Calculated properties

Ta₄SiSe₈ [F-43m] by HSE06 => density of states within about 0.4 eV of the Fermi level 0.507 states/eV per atom
Ba2Ag4Bi3Sb [C222], Mn substituting for Bi (5-fold site), 1 in 9 by LDA => density of states within about 0.4 eV of the Fermi level 0.354 states/eV per atom, spin polarisation near the Fermi level -10.72 %, net spin moment of the cell 4.695 μB, largest spin moment on one atom 4.301 μB
Ca₃Hf₂TaN₆ [C2/m], substitutional Sn impurity at the Hf site, 1 in 6 by HSE06 => density of states within about 0.4 eV of the Fermi level 0.139 states/eV per atom
MnIr3Al2 [P4/mmm], neutral Al vacancy, 24-atom cell by PBEsol => density of states within about 0.4 eV of the Fermi level 0.545 states/eV per atom, spin polarisation near the Fermi level -1.57 %, net spin moment of the cell 0.454 μB, largest spin moment on one atom 3.214 μB
AgCu₂O₄ [C2/c], substitutional F impurity at the O site, 1 in 16 by HSE06 => density of states within about 0.4 eV of the Fermi level 0.217 states/eV per atom
Ba₃Ta₂TiO₉ [P-3m1], substitutional S impurity at the O site (next to 2 Ta), 1 in 27 by HSE12s => density of states within about 0.4 eV of the Fermi level 0.216 states/eV per atom
InSn [Pmmn], substitutional Zn impurity at the In site, 12.5% Zn by LDA => density of states within about 0.4 eV of the Fermi level 0.452 states/eV per atom
LaRh₆Si₄ [P-6m2] by PBEsol => density of states within about 0.4 eV of the Fermi level 0.363 states/eV per atom
MgYPd₅P₂ [P4/mmm], neutral O in an interstitial position, 36-atom cell by PBEsol => density of states within about 0.4 eV of the Fermi level 0.292 states/eV per atom
Pd₃TeSe₃ [Cm] by rev-vdW-DF2 => density of states within about 0.4 eV of the Fermi level 0.512 states/eV per atom
Ca₂IrB [R3m], substitutional Ga impurity at the B site, 1 in 13 by r2SCAN+SOC => density of states within about 0.4 eV of the Fermi level 0.547 states/eV per atom
Co₃ZnC [Pm-3m], substitutional Cd impurity at the Zn site, 25% Cd by HSE06 (remark: doubtful: the cell isn't fully relaxed) => density of states within about 0.4 eV of the Fermi level 0.158 states/eV per atom, spin polarisation near the Fermi level -18.65 %, net spin moment of the cell 22.68 μB, largest spin moment on one atom 1.981 μB
Pd₂Au [I4/mmm], substitutional Cd impurity at the Au site, 1 in 9 by r2SCAN => density of states within about 0.4 eV of the Fermi level 1.068 states/eV per atom
Ru2PtCuAl2 [P4/mmm] by HSE06 => density of states within about 0.4 eV of the Fermi level 0.646 states/eV per atom
Pt5Ge [C2/m] by HSEsol => density of states within about 0.4 eV of the Fermi level 0.533 states/eV per atom
CuRh₂Se₄ [I4₁/amd], substitutional Pt impurity at the Rh site, 1 in 8 by r2SCAN => density of states within about 0.4 eV of the Fermi level 0.419 states/eV per atom
1T-NbTe₂ by optPBE-vdW => density of states within about 0.4 eV of the Fermi level 0.605 states/eV per atom
IrGaO₄ [I4₁md] by LDA => density of states within about 0.4 eV of the Fermi level 0.385 states/eV per atom
ZrIr₇ [Fm-3m] by r2SCAN => density of states within about 0.4 eV of the Fermi level 0.692 states/eV per atom
RuCoGaSi [F-43m], neutral Ru-on-Co antisite, 32-atom cell by HSE06 => density of states within about 0.4 eV of the Fermi level 0.168 states/eV per atom
Hf4InGaN2 [P-6m2], S substituting for N, 1 in 8 by PBEsol => density of states within about 0.4 eV of the Fermi level 0.340 states/eV per atom
Cu₈In₃Sn [Cm], neutral vacancy on the In sublattice (next to 12 Cu and 4 In), 36-atom cell by SG4 => density of states within about 0.4 eV of the Fermi level 0.301 states/eV per atom
TiZnIn₂ [P4/mmm], substitutional Cu impurity at the Zn site, 1 in 8 by LDA => density of states within about 0.4 eV of the Fermi level 0.411 states/eV per atom
La₂CoAl₈ [P4/mmm] by HSE06 => density of states within about 0.4 eV of the Fermi level 0.276 states/eV per atom
Pt₂CuZn [R-3m] by BEEF-vdW => density of states within about 0.4 eV of the Fermi level 0.469 states/eV per atom
RhAg₂In [P4/mmm] by r2SCAN => density of states within about 0.4 eV of the Fermi level 0.268 states/eV per atom
Ca2MgPt7P3 [I-4m2] by optPBE-vdW => density of states within about 0.4 eV of the Fermi level 0.338 states/eV per atom
La₂Cu₂Ga [P4/mbm], substitutional Zn impurity at the Ga site, 1 in 6 by PBEsol => density of states within about 0.4 eV of the Fermi level 0.774 states/eV per atom
TaCr₂ [Fd-3m], substitutional Li impurity at the Cr site, 25% Li by PBEsol => density of states within about 0.4 eV of the Fermi level 0.906 states/eV per atom
Sr₃PdP₄ [Immm], substitutional Ca impurity at the Sr site (8-fold site), 1 in 12 by HSE06 => density of states within about 0.4 eV of the Fermi level 0.122 states/eV per atom
Sc₂IrPt₃ [R-3m] by LDA => density of states within about 0.4 eV of the Fermi level 0.854 states/eV per atom
W3Ru3Pt2 [Pmmm], neutral Pt-on-W antisite (next to 4 Pt, 4 Ru and 4 W), 32-atom cell by r2SCAN+SOC => density of states within about 0.4 eV of the Fermi level 0.599 states/eV per atom